{"compound": "hydroxylated m-HfO₂(-111) with 2.3 terminal and 2.3 bridging OH groups per nm²", "system": "band of the O-H stretch of hydrogen-bonded OH bonded to two Hf (one mode per cell) at the reacting site after the step OH* + EtSH → SEt* + H2O, 1.3 nm² cell", "method": "rev-vdW-DF2", "remark": "not checked against measurements; the product may have lower forms", "infrared intensity I⊥ (per cell, field perpendicular to the surface plane) [km/mol]": 21}
{"compound": "Ge(100)-(2×1), with one OH and one H on each dimer, and every OH on the same side of the row", "system": "band of the antisymmetric Hf-N stretch of N bonded to two C and Hf (mixed with the rock of CH3 bonded to N; skeletal bend at N bonded to two C and Hf; one mode per cell) at the reacting site after the step O-H* + Hf(NEtMe)4 → O-Hf(NEtMe)3* + HNEtMe, 1.3 nm² cell", "method": "PBEsol", "remark": "not checked against measurements; the product may have lower forms; rough, from few k-points", "IIR per cell (in-plane, x + y) [km/mol]": 25}
{"compound": "otherwise H-passivated Si(001)-(2×1) surface", "system": "band of the umbrella of SiH3 bonded to Ge (mixed with the umbrella of SiH3 bonded to Si; one mode per cell) at the reacting site after the step Si2H6(g) → SiH3* + SiH3* (at the two atoms of one dimer (bare Si and bare Ge)), 2.4 nm² cell", "method": "r2SCAN+rVV10", "remark": "not checked against measurements; this method's intensities are noisy on Si and Ge, and weak ones by twofold or more; the product may have lower forms", "infrared intensity I⊥ (per cell, field perpendicular to the surface plane) [km/mol]": 25}
{"compound": "SiO₂ (amorphous, surface OH: 4.1 nm⁻²)", "system": "band of the antisymmetric deformation of CH3 bonded to C (mixed with the scissor of CH2 bonded to C and N; antisymmetric deformation of CH3 bonded to N; 7 modes per cell) at the reacting site before the step O-H* + O-Hf(NEtMe)3* → (O)2Hf(NEtMe)2* + HNEtMe (earlier: Hf(NEtMe)4 binds at O-H and loses NEtMe as HNEtMe), 1.5 nm² cell", "method": "PBEsol", "remark": "not checked against measurements; one small patch, and a learned potential made the glass; rough, from few k-points", "IIR per cell (in-plane, x + y) [km/mol]": 36}
{"compound": "clean Si0.25Ge0.75(001)-2×1", "system": "band of the bend of SiH bonded to two Ge and Si (2 modes per cell) at the reacting site after the step SiH4(g) → SiH3* + H* (at the two atoms of one dimer (bare Si and bare Si)), 2.5 nm² cell", "method": "rev-vdW-DF2", "remark": "not checked against measurements; the product may have lower forms", "infrared intensity I⊥ (per cell, field perpendicular to the surface plane) [km/mol]": 0.1}
{"compound": "β-Si₃N₄(0001) with surface densities of 6.0 nm⁻² for NH₂ and 6.0 nm⁻² for NH", "system": "band of the bend of NH bonded to two Si (the 3rd highest in wavenumber of 4 such; one mode per cell) at the reacting site after the step N-H* + Si(nPr)Cl3 → N-Si(nPr)Cl2* + HCl, 1.5 nm² cell", "method": "PBEsol", "remark": "not checked against measurements; the product may have lower forms", "infrared intensity I⊥ (per cell, field perpendicular to the surface plane) [km/mol]": 5.3}
{"compound": "hydroxylated α-Al₂O₃(0001) with a bridging OH density of 15.3 nm⁻²", "system": "band of the Mo-F stretch of F bonded to Mo (one mode per cell) at the reacting site after the step O-MoF5* + H2O → O-MoF4(OH)* + HF (earlier: MoF6 binds at O-H and loses F as HF), 1.4 nm² cell", "method": "PBEsol", "remark": "not checked against measurements; the product may have lower forms", "infrared intensity I⊥ (per cell, field perpendicular to the surface plane) [km/mol]": 13}
{"compound": "AlN(10-10) surface with each top-layer Al capped by one NH₂ and each top-layer N by one H", "system": "band of the bend of NH bonded to three Al (the 4th highest in wavenumber of 4 such; one mode per cell) at the reacting site after the step N-H* + SiMe3(NMe2) → N-SiMe3* + HNMe2, 0.9 nm² cell", "method": "PBEsol", "remark": "not checked against measurements; the product may have lower forms; rough, from few k-points", "IIR per cell (in-plane, x + y) [km/mol]": 270}
{"compound": "clean Si0.5Ge0.5(001)-2×1", "system": "band of the Si-H stretch of SiH bonded to two Cl and Si (one mode per cell) at the reacting site after the step SiH2Cl2(g) → SiHCl2* + H* (at the two atoms of one dimer (bare Si and bare Si)), 2.5 nm² cell", "method": "PBEsol", "remark": "not checked against measurements; the product may have lower forms; rough, from few k-points", "IIR per cell (in-plane, x + y) [km/mol]": 140}
{"compound": "GaN(0001), with NH2 on three in four of the top Ga atoms and NH3 on the rest", "system": "band of the N-H stretch of hydrogen-bonded NH3 bonded to Ga (the 2nd highest in wavenumber of 3 such; 3 modes per cell), 1.0 nm² cell", "method": "rev-vdW-DF2", "remark": "not checked against measurements; the slab has an unscreened polarization field", "infrared intensity I⊥ (per cell, field perpendicular to the surface plane) [km/mol]": 0.4}